Computed values

With DFT (r2SCAN), we obtain for CaPdF5 (space group Immm) (remark: has imaginary modes; without LO-TO splitting) a maximum zone-center phonon frequency (no LO-TO splitting) of 586 cm-1. With DFT (r2SCAN), we obtain for InTa(PO4)2 (space group C2/m) (remark: has imaginary modes; without LO-TO splitting) a maximum zone-center phonon frequency (no LO-TO splitting) of 1277 cm-1. With DFT (r2SCAN), we obtain for TlY(SO4)2 (space group P-3m1) (remark: has imaginary modes; without LO-TO splitting) a maximum zone-center phonon frequency (no LO-TO splitting) of 1281 cm-1. Calculations on CaMg14CrO16 (space group Pmmm) with r²SCAN+U (remark: without LO-TO splitting) yield a maximum zone-center phonon frequency (no LO-TO splitting) of 673 cm-1. With r²SCAN+U, we obtain for MgNiF5 (space group C2/c) (remark: without LO-TO splitting) a maximum zone-center phonon frequency (no LO-TO splitting) of 668 cm-1. With DFT (r2SCAN), we obtain for Ba(ClO4)2·3H2O (space group P63/m) (remark: without LO-TO splitting) a maximum zone-center phonon frequency (no LO-TO splitting) of 3774 cm-1. Calculations on Bi4VTe7 (space group P-3m1) with r²SCAN+rVV10 (remark: without LO-TO splitting) yield a maximum zone-center phonon frequency (no LO-TO splitting) of 174 cm-1. Calculations on Sr4Se3S (space group P4/mmm) with r²SCAN+rVV10 (remark: without LO-TO splitting) yield a maximum zone-center phonon frequency (no LO-TO splitting) of 228 cm-1.